First-principles data

the reaction CH3CH2O* → CH3CHO* + H* on Mo(110) was studied in RPBE//rev-vdW-DF2 (remark: not checked against measurements), where its ΔE_rxn (species adsorbed separately) equals 0.03 eV. One N2 molecule in organosilicate glass (SiCOH) with CH3/Si = 1 (Si₂₂C₂₂O₃₃H₆₆ model) was studied in transition-state theory on r2SCAN on r2SCAN+rVV10 geometries (remark: not checked against measurements; the glass is a bond-switching model; uncertain by an order of magnitude or more; a real film may be far more permeable; in some cells what the saddle joins is unconfirmed, or a lower path may be missing, or the top is approximate, as no saddle converged, or the gas only turns or shifts at the saddle, or one of the path's saddles is unconfirmed, so the barrier may be too low), where its dilute-gas permeability at 25 °C (log10 of the value in mol/(m s Pa), median of 5 cells) equals -22.4, its dilute-gas permeability at 200 °C (log10 of the value in mol/(m s Pa), median of 5 cells) equals -19.5 and its dilute-gas permeability at 400 °C (log10 of the value in mol/(m s Pa), median of 5 cells) equals -17.9. Within r2SCAN+rVV10, a top Hf atom (originally bonded to already come out onto the surface, 6.3 Å from its site, and has 6 F) carrying 2 dmae (the surface has 2 F fewer; dmae = 2-dimethylaminoethoxide) on fluorine-terminated m-HfO₂(1̄11) with a F surface density of 18.3 nm⁻² (in a rebuilt form of the surface, 1.31 nm² cell) (remark: includes a rearrangement of the surface; the surface has many rebuilt forms, and lower ones may exist; the surface is metastable, as it has a lower form) is found to have a q_Bader(Hf) of 2.73 e, a total ligand charge from Bader analysis of -1.02 e, an outward relaxation of the Hf atom of -0.01 Å, a minimum Hf-surface bond length of 2.13 Å and a no. of Hf-surface bonds left of 2. an antiparallel bilayer of CdBr2 on InSe midway between AbbA BaC and AbbA CbA stacking (sites lettered from the bottom, anions in capitals, strained to a common lattice) was studied in HSE06-D3(BJ) on r2SCAN+rVV10 geometries (remark: not checked against measurements; sensitive to the layer spacing, which this method didn't relax), where its relative energy ΔE referenced to AbbA BaC stacking equals 19.42 meV per unit cell. Within r2SCAN+rVV10//rev-vdW-DF2, CH₃N(CH₂)CH₂CH₂N(CH₃)CH₃ loss from surface-bound Co(CH₃N(CH₂)CH₂CH₂N(CH₃)CH₃), with both fragments remaining adsorbed, on Co/Si-terminated CoSi(100) (remark: this method puts whole depositions too far uphill; the energy of spin polarization is rev-vdW-DF2's; the slab's lower magnetic state isn't used) is found to have a ΔE_rxn (species adsorbed separately) of 0.96 eV. Within PBEsol, the band of the bend of OH bonded to Hf and Si (mixed with the Si-O stretch of OH bonded to Si; motion of the slab's own bonds; one mode per cell) at the reacting site after the step O-H* + Hf(OMe)4 → O-Hf(OMe)3* + MeOH on low-cristobalite SiO₂(101) (single-silanol coverage: 4.9 nm⁻²) (1.6 nm² cell) (remark: such values missed their lab check in r2SCAN+rVV10; the product may have lower forms) is found to have a band position (harmonic approximation) of 926 cm⁻¹. An O atom (of a hydroxyl; neighbours Ga at 1.85 Å (which has 4 O), Ga at 2.14 Å (5 O); H at 0.992 Å; 0.99 Å from the defect) at interstitial H (charge +1; as a hydroxyl; nearest metals Ga at 2.3 Å, Ga at 2.6 Å, In at 2.8 Å, In at 3.1 Å and In at 3.1 Å) in amorphous InGaZnO4 (cooled at 3 K/ps) was studied in HSE06 on r2SCAN geometries (remark: such values missed their lab check; a learned potential made the glass; the sign means little, as η is near 1), where its ¹⁷O QCC (C_Q) equals 5.72 MHz and its asymmetry parameter η of the electric field gradient tensor equals 0.79. Within r2SCAN, Mg on the Hf site adjacent to the H interstitial in HfZrO₄ (#7) (polar orthorhombic phase, Hf and Zr in alternate (001) planes, charge -1, C1 symmetry, local vibrational mode: the 2nd highest of 2, a bend or wag of H across its bond to O) is found to have a harmonic wavenumber ν̃ of 896 cm⁻¹. Within DD-r2SCAN, C on the O site in β-Ga₂O₃ (#12) (on the O site with 3 Ga neighbours at a mean 1.87 Å, net spin 0 μB at charge 0 and 1 μB at charge -1) (remark: one vibration describes it poorly; such values missed their lab check) is found to have a S_HR in charge state 0, from the geometry of charge state -1 of 23, an accepting-mode phonon energy ħΩ for charge state 0, along the 0/-1 configuration coordinate of 68 meV and an accepting-mode phonon energy ħΩ for charge state -1, along the 0/-1 configuration coordinate of 37 meV. Within harmonic transition-state theory on rev-vdW-DF2, the reaction Al(CH3)3* → Al(CH3)2* + CH3* on Al/Ni-terminated NiAl(110) precovered with 1.2 acac per nm² (1.64 nm² cell, acac: acetylacetonate) (remark: this method missed its lab check on clean surfaces' barriers; may be too fast, as any rise to the separated fragments isn't counted) is found to have a 200 °C forward rate constant, log10(k/s⁻¹) of 12.1, a 300 °C forward rate constant, log10(k/s⁻¹) of 12.3, a 400 °C forward rate constant, log10(k/s⁻¹) of 12.5 and a log10 of the reactive sticking coefficient at 300 °C, neglecting site blocking by the layer of 0.0. Interstitial C in 4H-SiC (P63mc) (net spin 2 μB at charge 0 and 1 μB at charge -1, in a metastable form at charge -1) was studied in HISS (remark: the spin is unsure; such values missed their lab check), where its vertical photoluminescence energy for electron capture at charge 0 equals 0.07 eV, its E_abs for electron photoemission to the conduction band from q = -1 (vertical) equals 0.84 eV, its E_em for hole capture at q = -1 (vertical, if radiative) equals 2.84 eV and its vertical absorption energy for exciting a valence band electron to the defect at charge 0 equals 3.61 eV. Within LAK on r2SCAN geometries, an O atom (bonded to 4 In at 2.12 to 2.39 Å) in amorphous In-Ga mixed oxide with a molar In-to-Ga ratio of 3:1 (defect-free, quenched sample 2) (remark: such values missed their lab check; a learned potential made the glass) is found to have a ¹⁷O QCC (C_Q) of 2.96 MHz. Sb on the Si site in beta-Si₃N₄ (net spin 0 μB at charge +1 and 1 μB at charge 0) was studied in DD-r2SCAN (remark: one charge is never the lowest (negative U); such values missed their lab check), where its vertical photoluminescence energy for electron capture at charge +1 equals 1.68 eV, its E_abs for electron photoemission to the conduction band from q = 0 (vertical) equals 4.35 eV, its E_em for hole capture at q = 0 (vertical, if radiative) equals 2.61 eV and its vertical absorption energy for exciting a valence band electron to the defect at charge +1 equals 5.27 eV. Within r2SCAN on r2SCAN+rVV10 geometries, the reaction Ge-O + H2O → Ge-OH + H-O of one molecule with one Ge-O bond in amorphous GeO2 (at one 1.75 Å bond picked as typical, with the attacked Ge bonded to 4 O, and the leaving O to 2 Ge at an angle of 122° to the bond) (remark: the same calculation in r2SCAN+rVV10 missed its lab check on reaction energies; a learned potential made the glass; the attacked bond doesn't fully break) is found to have a reaction energy ΔE referenced to the isolated molecule and the bare glass, negative if favorable of 0.32 eV. Within r2SCAN ΔSCF on r2SCAN+rVV10 geometries, a C atom (in CH3In; bonded to 3 H and In) of reacted InMe3 (split into CH3In (on Ir) and 2 × CH3 (on Ir)) on Ir(111) (clean surface) (coverage 0.98 per nm²) (remark: its lab check passed, but had no case like this; other products may be lower; a charge-transfer final state, so the main line may lie higher) is found to have a C 1s BE (vs. E_F, one-point calibration to experiment) of 283.63 eV. Within detailed balance with unit sticking on r2SCAN+rVV10//rev-vdW-DF2, CH₂CHCCH* on Ru(101̄5) (remark: the same calculation in rev-vdW-DF2 missed its lab check on binding energies) is found to have a log10 of the desorption rate constant in s⁻¹ at 200 °C of -29.9, a log10 of the desorption rate constant in s⁻¹ at 300 °C of -21.4 and a log10 of the desorption rate constant in s⁻¹ at 400 °C of -15.4. Within rev-vdW-DF2, *Ti(NH)Br₄ → *Ti(NH)Br₃ + *Br on the N/Ti-terminated TiN(100) facet is found to have a transition-state Ti–Br bond length for the bond being broken of 3.97 Å, a modulus of the imaginary harmonic frequency of the transition structure on a rigid slab of 10 cm⁻¹, a net Bader charge of the adsorbate at the transition state of -1.36 e and a ZPE(TS) − ZPE(reactant state) of 0.00 eV. Within transition-state theory on rev-vdW-DF2//r2SCAN+rVV10 (no better than guessing on published processes), the initial uptake of MoCl5 after the inhibitor trimethylamine (100 Pa; a full layer wherever it stays) on pristine Mo(110) compared with an amorphous Si₃N₄ surface carrying 4.3 NH₂ and 4.3 NH groups per nm² (precursor at 10 Pa) (remark: this method missed its lab check on sticking probabilities; first steps on ideal surfaces, not a film's selectivity; one patch of a glass that a learned potential made; the limits are for a further step that takes 1 s or no time; the slab has a lower form; this approach missed its lab check on selectivity; uptake on Mo(110) may be too high; uptake on Si3N4 may be too high) is found to have a lower bound on the base-10 logarithm of the uptake rate on Mo(110) relative to Si₃N₄ at 550 °C of 0.4 and an upper limit of the common logarithm of the uptake rate on Mo(110) divided by that on Si₃N₄, 550 °C of 1.4. Within ωB97M-V//PBE0-D3(BJ), the gas-phase reaction Lu(OiPr)3 → Lu(OH)(OiPr)2 + propene (remark: not checked against measurements) is found to have a ΔH(298 K) of reaction of 61.9 kJ mol⁻¹, a reaction Gibbs energy, Δ_rG, at T = 298 K and p = 1 bar of 8 kJ mol⁻¹, a reaction Gibbs energy, Δ_rG, at T = 500 K and p = 1 bar of -31 kJ mol⁻¹ and a reaction Gibbs energy, Δ_rG, at T = 700 K and p = 1 bar of -70 kJ mol⁻¹. the gas-phase reaction HfCpCl3 + cyclo[NHSiH2NHSiH2] → Hf(NHSiH2NHSiH2Cl)CpCl2 (second reactant: a molecular model of a silazane ring of two Si; surface modeled: silicon nitride) was studied in ωB97X-D3(BJ) (remark: the new group bends back onto the metal, which a surface may not allow), where its charge on the hafnium centre in the product by Hirshfeld partitioning equals 0.58 e and its Hirshfeld (stockholder) charge on the silicon atom at the site of reaction in the product equals 0.37 e. Within DD-PBE0, nitrogen incorporated in place of oxygen in an amorphous oxide of In, Ga and Zn in the atomic ratio 3:1:2 (at an O site originally bonded to In at 2.08 Å, In at 2.16 Å, In at 2.20 Å, In at 2.28 Å) (remark: a learned potential made the glass; not checked against measurements, and a related check on crystals missed; one site in one model) is found to have a transition level (+/-) below E_c of 1.46 eV and a transition level (+/-) above E_v of 1.64 eV. Within r2SCAN, an In atom (bonded to 5 O; 2.06 Å from the defect) at an O vacancy (charge 0; the missing O was bonded to 3 In and 1 Ga; nearest metals In at 2.1 Å, In at 2.1 Å, Ga at 2.2 Å, In at 2.4 Å and In at 2.6 Å) in a-InGaZnO (In:Ga:Zn = 3:1:1) (remark: not checked against measurements; a learned potential made the glass; it may ionize in a larger cell; with the core hole its sign may differ) is found to have an In 1s BE shift (initial state only) vs. mean In BE of the defect-free film of 0.69 eV and an initial-state In 1s core-level binding energy shift relative to the same atom in the defect-free structure of 0.34 eV. The reaction BCl3 → BCl2* + Cl* on a-Al₂O₃ with an OH site density of 7.2 sites/nm² (1.11 nm² cell) was studied in ωB97M-V//r2SCAN+rVV10 (remark: r2SCAN+rVV10 missed its lab check on barriers; one patch of a glass that a learned potential made; other bonds change too; the slab has a lower form), where its transition-state energy relative to the separated reactants equals -1.48 eV. Within r2SCAN+rVV10, atomic N adsorbed on bare RuAl(110) (coverage 1.00 per nm²) is found to have an adsorption-induced deformation energy of the surface of 0.21 eV, an interaction energy of the deformed adsorbate and surface of -6.02 eV, an E_c^nl contribution to E_ads of -0.10 eV, a ZPE change on adsorption of 0.09 eV and a highest harmonic ν̃ of the adsorbate of 616 cm⁻¹. the gas-phase protolysis MoO2F2 + HI → MoO2FI + HF was studied in r2SCAN-D4//ωB97X-D3(BJ) (remark: the same calculation in ωB97M-V missed its lab check on activation energies), where its enthalpy of the singlet transition state relative to the separated reactants at 298 K equals 38.0 kJ mol⁻¹. the decomposition of Mo(PF₃)₅* to Mo(PF₃)₄* + PF₃* on the Si-terminated (101̄1) facet of hexagonal-phase MoSi₂ was studied in RPBE//rev-vdW-DF2, where its E_a from the adsorbed reactant equals 0.65 eV. a pseudomorphic Nb overlayer on Al(111) (2 monolayers) was studied in r2SCAN+rVV10, where its vacuum level relative to the Fermi level equals 4.94 eV, its shortest distance between the first layer and substrate Al atoms equals 2.85 Å, its absolute value of the Hirshfeld-projected spin moment per atom, top layer equals 0.00 μ_B and its surface-layer d-band centre with respect to the Fermi level equals 0.88 eV. Ga on the Mg site in periclase (MgO) (charge +1, atom: O with 1 Ga at 2.03 Å and 5 Mg at 2.12 to 2.20 Å, 2.0 Å from the defect) was studied in PBEsol ΔSCF on r2SCAN geometries (remark: such values missed their lab check), where its O 1s core-level binding energy shift from the defect-free crystal equals 0.72 eV. Within PBEsol, the Pt–vacancy pair moving on the Al sublattice in Al (#225) (path: the lowest for long-range travel) is found to have an E_mig of 1.04 eV. A surface Si atom (bonded to 4 Si, and to Si of the adsorbate; 1.7 Å below the adsorbate-free surface's top heavy atom) beside reacted SiCl2 (split into ClSi (on Si) and Cl (on Si)) on bare Si(100), with buckled dimers (p(2×2)) (coverage 0.85 per nm²) was studied in r2SCAN ΔSCF on r2SCAN+rVV10 geometries (remark: its lab check passed, but had no case like this; other products may be lower), where its Si 2p3/2 BE (vs. E_vac of the adsorbate-free surface, one-point calibration to experiment) equals 104.39 eV, its Si 2p3/2 binding energy shift relative to the substrate peak equals 0.14 eV, its initial-state component of the Si 2p3/2 binding energy shift with respect to the substrate line equals 0.16 eV and its Si 2p3/2 final-state shift vs. the substrate line equals -0.02 eV. Within HSE06 on r2SCAN+rVV10 geometries, antipolar orthorhombic (Pbca) HfO2 with Sr on 3.12% of the cation sites and compensating vacancies on 1.56% of the O sites (clamped to the polar phase's (111) plane at -1% biaxial strain, in its own lowest orientation, one quasi-random Hf31SrO63 cell) (remark: not checked against measurements) is found to have a HOMO offset relative to the polar Pca2_1 film, with levels aligned at the anions of -0.09 eV and a conduction band edge relative to that of the polar Pca21 film, with levels aligned at the anions of 0.39 eV. gaseous GaMe(OiPr)⁻ (singlet, anion of: isopropoxo(methyl)gallium) was studied in ωB97X-D3(BJ), where its central atom–ligand distance d(Ga–C) equals 2.076 Å, its Ga-O internuclear distance equals 1.922 Å and its C-Ga-O bond angle equals 93 °.